- BaPtAs2 in P2/m: DFT-HSE06 lowest zone-center optical phonon frequency (negative if imaginary) 71.30 1/cm
- Sn2Ge2SSe3 in R3m, +0.75% strain applied along the [11-20] axis: MACE-MPA-0 (machine-learned potential) (remark: doubtful: it relaxed to a cell whose proportions differ from the given one's by over 8%; without LO-TO splitting) maximum zone-center phonon frequency (no LO-TO splitting) 215 1/cm
- Mg2Zn2S3Se in Pm: HISS+SOC calculated E_gap 3.82 eV
- SnSiO4 in P-421m: evGW@r2SCAN calculated minimum direct band gap 5.143 eV